Computed values

## Mn₅Cr₆VO₁₆ [P1]
PBE+U results
net moment: 0.21 μB per atom

## SrMnInF7 [C2/c]
PBE+U results
net moment: 0.00 μB per atom